Calculated properties

formula, space group, theory, remark, mean electron effective mass [m_e]
Pt2K4Te3Se, "Cm, monoclinic", GGA-PBEsol, doubtful, 0.39